Relaxed structures from a DFT study of Be on Si's site at the Si core of the basal 90° Shockley partial in SiC (P63mc)

They can include metastable forms and reference structures, such as a clean host or a free molecule. Learned potentials proposed many of the starting structures, and made any amorphous part.

The defect in the dipole's cell (BeC448Si447), relaxed in r2SCAN:
896
Lattice="19.5527 -20.1928 -1.5565 17.7566 20.1928 1.5522 0 0 12.3107" pbc="T T T"
Si 8.976 -2.388 -0.185
C 8.891 -5.504 -0.063
C 17.575 -17.965 -0.013
Si 19.369 -17.34 -0.009
C 19.452 -15.45 -0.011
Si 15.935 -14.787 -0.012
Si 21.24 -14.822 -0.011
C 15.966 -12.906 -0.013
C 21.281 -12.92 -0.013
Si 19.506 -12.284 -0.012
Si 24.851 -12.311 -0.02
Si 14.206 -12.232 -0.004
C 14.213 -10.399 -0.016
C 19.524 -10.394 -0.015
C 24.864 -10.399 -0.014
Si 12.464 -9.795 -0.009
Si 17.727 -9.752 -0.025
Si 23.081 -9.757 -0.012
Si 28.432 -9.764 -0.016
C 12.415 -7.917 -0.02
C 17.719 -7.868 -0.013
C 23.075 -7.845 -0.009
C 28.442 -7.833 -0.009
Si 8.889 -7.354 -0.035
Si 14.19 -7.301 0.011
Si 19.482 -7.242 -0.009
Si 24.855 -7.202 -0.008
Si 30.234 -7.21 -0.017
C 14.129 -5.405 -0.012
C 19.438 -5.349 -0.008
C 24.83 -5.287 -0.003
C 30.26 -5.29 -0.021
Si 10.649 -4.89 -0.018
Si 5.411 -4.813 -0.021
Si 15.872 -4.754 -0.003
Si 21.198 -4.709 -0.009
Si 32.081 -4.693 -0.011
Si 26.617 -4.625 0.029
C 10.653 -3.057 -0.009
C 5.49 -2.926 -0.019
C 15.776 -2.857 0.001
C 21.089 -2.811 -0.011
C 32.161 -2.785 -0.016
Si 13.989 -2.258 0.003
Si 3.79 -2.238 0.011
Si 19.265 -2.2 -0.005
Si 24.647 -2.124 0.012
Si 30.375 -2.115 -0.028
C 13.787 -0.366 0.027
C 19.06 -0.312 -0.002
C 36.004 -0.304 -0.004
C 26.567 -2.686 0.087
C 4.053 -0.346 0.071
Si 5.932 0.243 0.123
Si 11.992 0.226 0.071
Si 27.183 0.546 0.354
Si 9.407 0.202 1.201
C 8.072 -3.028 1.362
Si 25.069 0.538 1.418
C 8.968 2.095 1.413
C 20.229 -17.98 1.533
Si 22.039 -17.361 1.536
C 22.117 -15.466 1.529
C 16.802 -15.433 1.527
Si 23.918 -14.851 1.522
Si 18.581 -14.809 1.527
C 13.327 -12.881 1.528
C 18.624 -12.917 1.527
C 23.951 -12.939 1.521
Si 16.837 -12.286 1.527
Si 22.174 -12.294 1.525
C 11.554 -10.408 1.526
C 16.992 -10.442 1.527
C 22.189 -10.394 1.527
C 27.539 -10.41 1.522
Si 9.786 -9.806 1.523
Si 20.401 -9.76 1.528
Si 25.758 -9.757 1.525
Be 14.878 -9.698 1.526
C 9.767 -7.942 1.511
C 15.063 -7.893 1.525
C 20.389 -7.86 1.529
C 25.761 -7.833 1.529
Si 11.541 -7.331 1.525
Si 16.788 -7.279 1.529
Si 22.162 -7.228 1.53
Si 27.547 -7.193 1.534
C 6.257 -5.455 1.516
C 11.511 -5.465 1.529
C 16.777 -5.373 1.532
C 22.119 -5.33 1.531
C 27.556 -5.27 1.545
Si 8.033 -4.878 1.457
Si 13.248 -4.794 1.529
Si 18.521 -4.73 1.532
Si 23.89 -4.68 1.533
Si 29.383 -4.662 1.532
C 2.887 -2.871 1.541
C 13.168 -2.896 1.541
C 18.416 -2.831 1.535
C 23.779 -2.782 1.535
C 29.452 -2.761 1.533
Si 6.374 -2.359 1.526
Si 11.398 -2.314 1.526
Si 16.61 -2.22 1.542
Si 21.938 -2.178 1.533
Si 33.115 -2.176 1.528
C 21.7 -0.293 1.53
C 33.351 -0.283 1.506
Si 19.894 0.329 1.54
Si 35.16 0.34 1.528
Si 29.929 0.403 1.518
C 14.384 2.178 1.55
C 19.728 2.221 1.542
Si 5.181 2.797 1.544
Si 10.753 2.756 1.515
Si 16.154 2.821 1.546
Si 21.468 2.869 1.54
Si 31.86 2.902 1.543
C 5.247 4.697 1.536
C 10.688 4.659 1.531
C 16.069 4.713 1.542
C 21.398 4.751 1.545
C 31.919 4.779 1.543
Si 7.055 5.307 1.508
Si 12.469 5.314 1.539
Si 17.838 5.356 1.542
Si 28.43 5.466 1.548
C 7.076 7.229 1.527
C 12.444 7.226 1.54
C 17.799 7.251 1.543
C 23.12 7.284 1.546
C 28.427 7.324 1.542
Si 10.654 7.852 1.538
Si 16.013 7.87 1.543
Si 21.343 7.889 1.544
Si 26.656 7.921 1.547
C 10.658 9.772 1.541
C 16.007 9.765 1.544
C 21.329 9.766 1.542
C 26.645 9.778 1.538
Si 14.23 10.401 1.544
Si 19.559 10.397 1.543
Si 24.872 10.385 1.54
C 14.251 12.309 1.547
C 19.572 12.287 1.544
C 24.867 12.252 1.535
Si 16.041 12.929 1.546
Si 21.349 12.899 1.542
C 16.095 14.824 1.549
C 21.389 14.781 1.543
Si 17.892 15.449 1.549
Si 27.658 -2.103 1.601
C 11.156 -0.422 1.592
C 1.341 -0.317 1.551
C 16.395 -0.33 1.559
Si 3.151 0.303 1.568
Si 14.571 0.283 1.583
C 3.351 2.194 1.551
C 30.083 2.289 1.556
C 24.916 2.383 1.552
Si 26.665 3 1.598
C 26.666 4.848 1.571
Si 23.147 5.408 1.55
C 18.002 17.347 1.556
Si 16.255 17.994 1.553
C 28.155 -0.243 1.717
C 6.744 -0.523 1.758
C 8.277 -0.527 2.471
Si 8.81 -2.359 2.905
Si 8.888 -7.341 3.044
Si 14.192 -7.303 3.04
C 8.879 -5.479 3.02
Si 10.623 -4.835 3.048
Si 24.682 -2.126 3.044
C 30.799 -0.251 3.017
C 24.412 -0.24 3.003
Si 7.942 2.718 2.971
C 7.953 4.641 3.026
C 17.571 -17.965 3.066
Si 19.365 -17.339 3.07
C 19.45 -15.449 3.068
Si 15.945 -14.775 3.068
Si 21.238 -14.821 3.066
C 15.972 -12.899 3.069
C 21.28 -12.92 3.065
Si 19.505 -12.284 3.066
Si 24.853 -12.313 3.058
Si 14.209 -12.235 3.06
C 14.215 -10.402 3.07
C 19.523 -10.394 3.071
C 24.866 -10.4 3.063
Si 12.467 -9.799 3.058
Si 17.727 -9.753 3.081
Si 23.081 -9.757 3.066
Si 28.432 -9.763 3.064
C 12.422 -7.927 3.06
C 17.718 -7.869 3.07
C 23.076 -7.845 3.068
C 28.442 -7.832 3.073
Si 19.481 -7.242 3.068
Si 24.856 -7.203 3.068
Si 30.234 -7.21 3.075
C 14.132 -5.406 3.067
C 19.436 -5.351 3.071
C 24.832 -5.29 3.069
C 30.261 -5.291 3.084
Si 5.411 -4.818 3.065
Si 15.872 -4.753 3.067
Si 21.197 -4.71 3.07
Si 32.087 -4.7 3.074
Si 26.62 -4.627 3.074
C 5.495 -2.94 3.073
C 10.575 -2.937 3.056
C 15.772 -2.853 3.078
C 21.084 -2.815 3.071
C 32.178 -2.801 3.079
C 26.573 -2.69 3.075
Si 13.98 -2.252 3.085
Si 3.785 -2.248 3.081
Si 19.263 -2.201 3.074
Si 30.407 -2.12 3.071
C 13.701 -0.366 3.14
C 3.97 -0.35 3.11
C 19.053 -0.314 3.074
C 35.997 -0.302 3.076
Si 5.766 0.24 3.146
Si 0.503 0.323 3.094
Si 17.248 0.311 3.086
Si 22.55 0.363 3.05
Si 32.56 0.369 3.056
C 6.067 2.131 3.067
C 11.663 2.12 3.086
C 17.073 2.205 3.082
C 22.357 2.248 3.081
C 32.706 2.255 3.077
C 27.527 2.375 3.145
Si 13.454 2.781 3.089
Si 18.825 2.844 3.079
Si 24.07 2.935 3.101
Si 34.484 2.876 3.077
Si 29.28 3.005 3.09
C 13.378 4.681 3.08
C 18.742 4.731 3.081
C 24.032 4.802 3.099
C 29.3 4.85 3.082
Si 9.758 5.277 3.065
Si 15.157 5.335 3.082
Si 20.501 5.376 3.082
Si 31.073 5.45 3.081
Si 25.784 5.451 3.105
C 9.758 7.208 3.075
C 15.122 7.239 3.082
C 20.464 7.263 3.082
C 25.771 7.313 3.09
Si 7.977 7.861 3.069
Si 13.333 7.859 3.081
Si 18.684 7.879 3.082
Si 23.997 7.907 3.085
Si 29.319 7.928 3.082
C 13.332 9.767 3.083
C 18.672 9.766 3.082
C 23.984 9.771 3.079
Si 11.553 10.416 3.081
Si 16.899 10.399 3.082
Si 22.214 10.392 3.081
C 11.568 12.342 3.085
C 16.919 12.298 3.084
C 22.217 12.271 3.08
Si 13.367 12.949 3.084
Si 18.701 12.918 3.084
Si 23.994 12.869 3.073
C 18.753 14.808 3.087
C 13.411 14.851 3.086
Si 20.54 15.427 3.085
Si 15.222 15.466 3.087
C 15.325 17.366 3.089
Si 18.911 17.979 3.095
Si 11.822 0.217 3.187
Si 27.864 0.571 3.429
Si 8.34 0.212 4.293
C 8.057 -3.007 4.496
Si 29.982 0.543 4.489
C 8.796 2.081 4.503
C 20.227 -17.979 4.608
Si 22.036 -17.358 4.611
C 22.117 -15.464 4.603
C 16.802 -15.435 4.606
Si 18.581 -14.806 4.607
Si 23.917 -14.849 4.597
C 13.324 -12.892 4.605
C 18.621 -12.912 4.606
C 23.952 -12.938 4.597
Si 16.852 -12.274 4.603
Si 22.175 -12.295 4.602
C 11.549 -10.408 4.602
C 16.857 -10.396 4.612
C 22.191 -10.394 4.605
C 27.538 -10.411 4.599
Si 9.781 -9.806 4.596
Si 15.07 -9.776 4.575
Si 20.407 -9.759 4.609
Si 25.759 -9.757 4.603
C 9.767 -7.944 4.584
C 15.063 -7.889 4.605
C 20.393 -7.858 4.607
C 25.76 -7.831 4.607
Si 11.537 -7.326 4.584
Si 16.817 -7.258 4.605
Si 22.167 -7.225 4.607
Si 27.543 -7.184 4.612
C 6.258 -5.462 4.597
C 11.508 -5.458 4.582
C 16.772 -5.369 4.61
C 22.127 -5.325 4.609
C 27.534 -5.246 4.624
Si 8.024 -4.869 4.555
Si 13.251 -4.802 4.6
Si 18.523 -4.728 4.609
Si 23.902 -4.673 4.607
Si 29.338 -4.612 4.609
C 2.889 -2.865 4.621
C 13.182 -2.917 4.614
C 18.414 -2.833 4.613
C 23.813 -2.766 4.6
C 29.336 -2.634 4.606
Si 11.416 -2.367 4.626
Si 6.378 -2.3 4.609
Si 16.61 -2.22 4.616
Si 21.95 -2.176 4.604
Si 33.126 -2.177 4.609
C 1.356 -0.317 4.642
C 16.408 -0.33 4.624
C 21.703 -0.293 4.584
C 33.354 -0.284 4.607
Si 14.596 0.285 4.64
Si 19.893 0.329 4.604
Si 35.158 0.34 4.617
Si 25.117 0.394 4.595
C 3.365 2.189 4.635
C 14.399 2.181 4.623
C 19.723 2.221 4.617
C 24.96 2.286 4.631
C 30.136 2.386 4.621
Si 10.684 2.683 4.599
Si 5.201 2.782 4.628
Si 16.162 2.824 4.621
Si 21.463 2.868 4.617
Si 31.892 2.943 4.618
C 10.655 4.619 4.61
C 5.254 4.687 4.615
C 16.073 4.714 4.62
C 21.395 4.752 4.621
C 26.664 4.835 4.647
C 31.937 4.806 4.619
Si 7.062 5.293 4.588
Si 12.452 5.294 4.616
Si 17.84 5.357 4.62
Si 23.141 5.42 4.626
Si 28.429 5.455 4.63
C 7.079 7.221 4.604
C 12.436 7.215 4.618
C 17.8 7.252 4.62
C 23.116 7.291 4.624
C 28.427 7.317 4.622
Si 10.652 7.852 4.614
Si 16.014 7.87 4.62
Si 21.341 7.892 4.621
Si 26.657 7.92 4.625
C 10.657 9.772 4.618
C 16.007 9.766 4.621
C 21.328 9.768 4.62
C 26.645 9.776 4.615
Si 14.23 10.403 4.621
Si 19.558 10.397 4.621
Si 24.874 10.386 4.616
C 14.251 12.311 4.623
C 19.571 12.287 4.622
C 24.868 12.256 4.612
Si 16.041 12.93 4.623
Si 21.348 12.898 4.62
C 16.094 14.825 4.625
C 21.388 14.779 4.622
Si 17.892 15.451 4.626
C 18.001 17.349 4.633
Si 16.252 17.994 4.63
Si 27.385 -2.074 4.668
C 6.593 -0.403 4.688
Si 3.179 0.298 4.667
Si 26.668 2.981 4.672
C 11.025 -0.535 4.836
C 26.896 -0.235 4.781
C 9.483 -0.555 5.513
Si 8.976 -2.388 5.97
C 17.576 -17.965 6.142
Si 19.369 -17.339 6.147
C 19.453 -15.449 6.145
Si 15.938 -14.789 6.144
Si 21.241 -14.822 6.144
C 15.969 -12.904 6.144
C 21.282 -12.921 6.143
Si 14.204 -12.265 6.14
Si 19.509 -12.285 6.143
Si 24.851 -12.311 6.136
C 14.209 -10.397 6.144
C 19.52 -10.394 6.145
C 24.865 -10.399 6.141
Si 12.435 -9.791 6.138
Si 17.736 -9.764 6.144
Si 23.082 -9.757 6.144
Si 28.432 -9.764 6.139
C 12.413 -7.916 6.136
C 17.721 -7.871 6.146
C 23.076 -7.845 6.146
C 28.442 -7.833 6.146
Si 8.888 -7.354 6.119
Si 14.174 -7.286 6.138
Si 19.486 -7.242 6.146
Si 24.856 -7.202 6.147
Si 30.234 -7.21 6.138
C 8.89 -5.504 6.092
C 14.13 -5.405 6.147
C 19.437 -5.349 6.148
C 30.26 -5.29 6.135
Si 10.648 -4.889 6.135
Si 5.411 -4.812 6.134
Si 15.873 -4.75 6.148
Si 21.199 -4.709 6.147
Si 32.081 -4.693 6.144
C 10.653 -3.056 6.146
C 5.49 -2.926 6.137
C 21.088 -2.811 6.145
C 32.161 -2.785 6.139
Si 19.265 -2.2 6.15
Si 30.375 -2.115 6.127
C 24.253 -0.261 6.106
C 30.641 -0.221 6.082
Si 22.494 0.356 6.133
Si 32.502 0.376 6.127
C 11.69 2.121 6.142
Si 7.953 2.722 6.09
C 7.957 4.645 6.125
Si 9.759 5.281 6.144
Si 7.977 7.861 6.146
C 24.83 -5.287 6.152
Si 26.618 -4.625 6.184
C 15.775 -2.856 6.156
C 26.567 -2.686 6.242
Si 13.988 -2.256 6.158
Si 3.79 -2.238 6.166
Si 24.647 -2.124 6.167
C 13.787 -0.366 6.183
C 4.053 -0.346 6.227
C 19.06 -0.312 6.153
C 36.004 -0.304 6.151
Si 11.992 0.227 6.226
Si 0.497 0.324 6.168
Si 17.241 0.311 6.166
C 6.098 2.14 6.184
C 17.07 2.204 6.163
C 22.349 2.248 6.153
C 32.696 2.256 6.155
C 27.515 2.355 6.223
Si 13.466 2.793 6.153
Si 18.825 2.842 6.159
Si 24.067 2.938 6.153
Si 34.482 2.873 6.158
Si 29.271 2.957 6.176
C 13.383 4.688 6.155
C 18.742 4.73 6.159
C 24.03 4.803 6.159
C 29.293 4.82 6.168
Si 15.16 5.338 6.157
Si 20.501 5.375 6.16
Si 25.784 5.449 6.179
Si 31.065 5.436 6.159
C 9.758 7.21 6.152
C 15.124 7.24 6.158
C 20.464 7.263 6.16
C 25.771 7.311 6.166
Si 13.334 7.858 6.156
Si 18.684 7.879 6.16
Si 23.996 7.907 6.162
Si 29.318 7.928 6.158
C 13.334 9.765 6.158
C 18.672 9.766 6.16
C 23.984 9.771 6.156
Si 11.555 10.412 6.158
Si 16.899 10.399 6.16
Si 22.213 10.391 6.158
C 11.574 12.331 6.163
C 16.918 12.298 6.162
C 22.218 12.27 6.158
Si 13.369 12.946 6.164
Si 18.701 12.919 6.162
Si 23.994 12.866 6.152
C 13.416 14.847 6.167
C 18.753 14.809 6.164
Si 20.54 15.43 6.163
Si 15.225 15.465 6.166
C 15.332 17.364 6.17
Si 18.912 17.98 6.175
Si 5.932 0.243 6.278
Si 27.183 0.546 6.51
Si 9.407 0.202 7.357
C 8.071 -3.028 7.518
Si 8.032 -4.878 7.612
Si 25.069 0.538 7.573
C 8.968 2.095 7.568
C 20.229 -17.98 7.689
Si 22.039 -17.361 7.692
C 22.118 -15.466 7.685
C 16.804 -15.432 7.683
Si 23.918 -14.851 7.677
Si 18.583 -14.804 7.683
C 13.327 -12.882 7.683
C 18.622 -12.911 7.682
C 23.952 -12.939 7.677
Si 16.853 -12.276 7.682
Si 22.176 -12.295 7.681
C 11.55 -10.409 7.681
C 16.86 -10.397 7.682
C 22.191 -10.394 7.682
C 27.54 -10.41 7.678
Si 9.777 -9.806 7.678
Si 15.08 -9.775 7.682
Si 20.405 -9.761 7.683
Si 25.759 -9.757 7.68
C 9.766 -7.942 7.666
C 15.063 -7.891 7.681
C 20.392 -7.861 7.685
C 25.762 -7.833 7.685
Si 11.535 -7.327 7.681
Si 16.821 -7.258 7.684
Si 22.165 -7.227 7.685
Si 27.548 -7.193 7.689
C 6.257 -5.455 7.671
C 11.509 -5.464 7.684
C 16.773 -5.369 7.687
C 22.12 -5.33 7.687
C 27.556 -5.27 7.701
Si 13.244 -4.79 7.685
Si 18.524 -4.727 7.687
Si 23.89 -4.68 7.689
Si 29.383 -4.662 7.688
C 2.887 -2.871 7.697
C 13.168 -2.896 7.697
C 18.415 -2.832 7.69
C 23.779 -2.782 7.69
C 29.452 -2.761 7.688
Si 6.373 -2.359 7.681
Si 11.397 -2.313 7.681
Si 16.609 -2.218 7.697
Si 21.938 -2.178 7.688
Si 33.115 -2.176 7.684
C 11.156 -0.421 7.748
C 1.341 -0.317 7.707
C 16.395 -0.33 7.714
C 21.7 -0.293 7.685
C 33.351 -0.283 7.661
Si 3.151 0.303 7.723
Si 14.571 0.284 7.739
Si 19.894 0.329 7.695
Si 35.16 0.34 7.683
Si 29.929 0.403 7.674
C 3.351 2.194 7.706
C 14.384 2.178 7.705
C 19.728 2.221 7.697
C 30.083 2.289 7.712
C 24.916 2.383 7.707
Si 5.181 2.797 7.7
Si 10.753 2.756 7.671
Si 16.154 2.821 7.701
Si 21.468 2.869 7.695
Si 31.86 2.902 7.699
C 5.247 4.697 7.691
C 10.688 4.66 7.686
C 16.069 4.713 7.698
C 21.398 4.751 7.7
C 26.666 4.848 7.727
C 31.92 4.779 7.698
Si 7.055 5.307 7.664
Si 12.469 5.314 7.694
Si 17.838 5.356 7.698
Si 23.147 5.408 7.705
Si 28.429 5.465 7.702
C 7.077 7.229 7.682
C 12.444 7.226 7.696
C 17.799 7.251 7.698
C 23.119 7.284 7.702
C 28.426 7.324 7.697
Si 10.654 7.852 7.693
Si 16.013 7.87 7.698
Si 21.343 7.889 7.699
Si 26.655 7.921 7.702
C 10.658 9.771 7.697
C 16.007 9.765 7.699
C 21.329 9.766 7.697
C 26.644 9.778 7.693
Si 14.23 10.401 7.699
Si 19.559 10.397 7.698
Si 24.871 10.385 7.695
C 14.251 12.309 7.702
C 19.572 12.287 7.7
C 24.867 12.252 7.69
Si 16.041 12.929 7.702
Si 21.349 12.899 7.697
C 16.095 14.824 7.704
C 21.389 14.781 7.698
Si 17.892 15.449 7.705
C 18.002 17.347 7.711
Si 16.255 17.994 7.708
Si 27.658 -2.103 7.756
Si 26.665 3 7.753
C 6.744 -0.522 7.914
C 28.155 -0.242 7.873
C 8.277 -0.527 8.627
Si 8.809 -2.359 9.061
Si 7.942 2.718 9.127
C 17.572 -17.964 9.221
Si 19.366 -17.338 9.225
C 19.45 -15.448 9.223
Si 15.948 -14.776 9.223
Si 21.239 -14.821 9.222
C 15.976 -12.896 9.223
C 21.281 -12.92 9.22
Si 14.206 -12.267 9.228
Si 19.507 -12.285 9.222
Si 24.853 -12.313 9.213
C 14.211 -10.4 9.22
C 19.519 -10.394 9.221
C 24.867 -10.4 9.219
Si 12.437 -9.795 9.222
Si 17.735 -9.765 9.222
Si 23.083 -9.757 9.22
Si 28.432 -9.763 9.22
C 12.419 -7.926 9.214
C 17.72 -7.872 9.222
C 23.077 -7.845 9.223
C 28.442 -7.832 9.229
Si 8.887 -7.34 9.201
Si 14.177 -7.287 9.223
Si 19.485 -7.242 9.224
Si 24.857 -7.203 9.224
Si 30.234 -7.21 9.231
C 8.879 -5.479 9.175
C 14.133 -5.406 9.219
C 19.436 -5.351 9.226
C 24.832 -5.29 9.224
C 30.262 -5.291 9.239
Si 5.411 -4.818 9.22
Si 10.621 -4.834 9.205
Si 15.873 -4.749 9.227
Si 21.197 -4.71 9.226
Si 32.087 -4.7 9.23
Si 26.62 -4.627 9.229
C 5.495 -2.94 9.228
C 10.575 -2.937 9.211
C 15.771 -2.852 9.233
C 21.083 -2.815 9.226
C 32.178 -2.802 9.234
C 26.573 -2.69 9.23
Si 3.785 -2.248 9.236
Si 13.979 -2.25 9.241
Si 19.263 -2.201 9.23
Si 24.682 -2.126 9.2
Si 30.407 -2.12 9.226
C 19.053 -0.314 9.229
C 30.8 -0.251 9.173
C 35.997 -0.302 9.232
C 24.412 -0.24 9.158
Si 0.503 0.323 9.249
Si 17.248 0.311 9.242
Si 22.55 0.363 9.206
Si 32.56 0.368 9.211
C 6.067 2.131 9.223
C 11.663 2.12 9.241
C 17.073 2.205 9.237
C 22.357 2.248 9.236
C 32.707 2.255 9.233
Si 13.454 2.781 9.245
Si 18.825 2.844 9.234
Si 34.485 2.876 9.233
Si 29.28 3.005 9.245
C 7.953 4.641 9.181
C 13.378 4.681 9.236
C 18.742 4.731 9.236
C 29.3 4.85 9.237
Si 9.758 5.277 9.22
Si 15.157 5.335 9.237
Si 20.501 5.376 9.237
Si 31.072 5.443 9.237
C 9.758 7.207 9.23
C 15.122 7.239 9.237
C 20.464 7.263 9.238
C 25.77 7.313 9.245
Si 7.977 7.861 9.225
Si 13.333 7.859 9.237
Si 18.684 7.879 9.237
Si 23.996 7.907 9.24
Si 29.314 7.924 9.237
C 13.332 9.767 9.238
C 18.672 9.766 9.237
C 23.983 9.771 9.235
Si 11.553 10.416 9.236
Si 16.899 10.399 9.238
Si 22.213 10.392 9.236
C 11.568 12.342 9.24
C 16.919 12.298 9.24
C 22.217 12.271 9.235
Si 13.367 12.949 9.24
Si 18.701 12.918 9.239
Si 23.993 12.869 9.229
C 18.753 14.808 9.242
C 13.411 14.851 9.241
Si 20.54 15.427 9.24
Si 15.222 15.466 9.243
C 15.325 17.366 9.245
C 13.701 -0.365 9.295
C 3.97 -0.35 9.266
Si 5.766 0.24 9.302
Si 11.822 0.218 9.343
C 27.527 2.375 9.3
Si 24.07 2.935 9.257
C 24.032 4.802 9.255
Si 25.784 5.451 9.261
Si 18.911 17.979 9.25
Si 27.864 0.571 9.585
Si 8.34 0.212 10.448
Si 29.982 0.544 10.643
C 9.767 -7.944 10.739
Si 11.537 -7.326 10.75
C 11.508 -5.458 10.737
Si 8.024 -4.869 10.712
C 8.057 -3.007 10.651
C 21.703 -0.293 10.739
C 8.796 2.081 10.658
Si 7.063 5.293 10.743
C 20.227 -17.979 10.763
Si 22.036 -17.358 10.766
C 22.117 -15.464 10.759
C 16.802 -15.435 10.761
Si 18.581 -14.806 10.762
Si 23.917 -14.849 10.752
C 13.324 -12.892 10.763
C 18.621 -12.912 10.761
C 23.952 -12.938 10.752
Si 16.852 -12.274 10.766
Si 22.175 -12.295 10.758
C 11.549 -10.408 10.759
C 16.857 -10.396 10.756
C 22.191 -10.394 10.759
C 27.538 -10.411 10.755
Si 9.781 -9.806 10.755
Si 15.069 -9.776 10.79
Si 20.407 -9.759 10.757
Si 25.759 -9.757 10.758
C 15.063 -7.889 10.758
C 20.393 -7.858 10.762
C 25.76 -7.831 10.763
Si 16.817 -7.258 10.763
Si 22.167 -7.225 10.762
Si 27.543 -7.184 10.768
C 6.258 -5.462 10.752
C 16.772 -5.369 10.764
C 22.127 -5.325 10.764
C 27.534 -5.246 10.779
Si 13.251 -4.802 10.762
Si 18.523 -4.728 10.766
Si 23.902 -4.673 10.762
Si 29.338 -4.612 10.764
C 2.889 -2.865 10.777
C 13.182 -2.917 10.767
C 18.414 -2.833 10.768
C 23.813 -2.766 10.755
C 29.336 -2.634 10.761
Si 11.416 -2.367 10.781
Si 6.378 -2.3 10.764
Si 16.61 -2.22 10.773
Si 21.95 -2.176 10.759
Si 33.126 -2.177 10.765
Si 27.385 -2.074 10.823
C 6.593 -0.403 10.843
C 1.356 -0.317 10.797
C 16.408 -0.331 10.779
C 33.354 -0.284 10.762
Si 3.179 0.298 10.823
Si 14.596 0.285 10.796
Si 19.893 0.329 10.76
Si 35.158 0.34 10.772
Si 25.117 0.394 10.75
C 3.365 2.189 10.79
C 14.399 2.181 10.778
C 19.723 2.221 10.772
C 24.96 2.286 10.786
C 30.137 2.387 10.777
Si 10.684 2.683 10.754
Si 5.201 2.782 10.783
Si 16.162 2.824 10.776
Si 21.463 2.868 10.773
Si 31.893 2.943 10.774
Si 26.668 2.981 10.827
C 10.655 4.619 10.765
C 5.255 4.687 10.771
C 16.073 4.714 10.775
C 21.395 4.752 10.776
C 26.664 4.835 10.802
C 31.939 4.807 10.774
Si 12.452 5.294 10.772
Si 17.84 5.357 10.775
Si 23.141 5.42 10.782
Si 28.429 5.455 10.786
C 7.079 7.221 10.759
C 12.436 7.215 10.773
C 17.8 7.252 10.776
C 23.116 7.291 10.779
C 28.426 7.317 10.778
Si 10.652 7.852 10.77
Si 16.014 7.87 10.775
Si 21.341 7.892 10.777
Si 26.655 7.92 10.781
C 10.658 9.772 10.774
C 16.007 9.766 10.776
C 21.328 9.768 10.775
C 26.643 9.776 10.771
Si 14.23 10.403 10.776
Si 19.558 10.397 10.776
Si 24.872 10.387 10.772
C 14.251 12.311 10.778
C 19.571 12.287 10.778
C 24.868 12.256 10.767
Si 16.041 12.93 10.779
Si 21.348 12.898 10.775
C 16.095 14.825 10.781
C 21.388 14.779 10.777
Si 17.892 15.451 10.782
C 18.001 17.349 10.788
Si 16.252 17.994 10.786
C 26.896 -0.235 10.936
C 11.025 -0.535 10.991
C 9.483 -0.555 11.668
C 30.641 -0.221 12.237
Si 7.953 2.722 12.246
C 24.253 -0.261 12.261
Si 0.497 0.324 12.324
Si 17.241 0.31 12.322
Si 22.494 0.356 12.288
Si 32.502 0.376 12.282
C 6.098 2.14 12.339
C 11.69 2.121 12.297
C 17.07 2.204 12.318
C 22.349 2.248 12.308
C 32.696 2.256 12.311
Si 13.466 2.793 12.309
Si 18.825 2.842 12.314
Si 24.067 2.938 12.308
Si 34.482 2.873 12.314
Si 29.271 2.957 12.331
C 7.957 4.645 12.281
C 13.383 4.688 12.311
C 18.742 4.73 12.315
C 24.03 4.803 12.314
C 29.293 4.82 12.323
Si 9.759 5.281 12.3
Si 15.16 5.338 12.312
Si 20.501 5.375 12.316
Si 25.784 5.449 12.334
Si 31.065 5.436 12.316
C 9.758 7.21 12.307
C 15.124 7.24 12.313
C 20.464 7.263 12.316
C 25.771 7.311 12.322
Si 7.977 7.861 12.302
Si 13.334 7.858 12.311
Si 18.684 7.879 12.315
Si 23.996 7.907 12.318
Si 29.318 7.928 12.316
C 13.334 9.765 12.313
C 18.672 9.766 12.315
C 23.984 9.771 12.312
Si 11.555 10.412 12.314
Si 16.899 10.399 12.316
Si 22.213 10.391 12.314
C 11.574 12.331 12.318
C 16.918 12.298 12.317
C 22.218 12.27 12.313
Si 13.369 12.946 12.319
Si 18.701 12.919 12.317
Si 23.994 12.866 12.308
C 13.416 14.847 12.322
C 18.753 14.809 12.319
Si 20.54 15.43 12.319
Si 15.225 15.465 12.321
C 15.332 17.364 12.325
Si 18.912 17.98 12.33
C 27.515 2.355 12.378
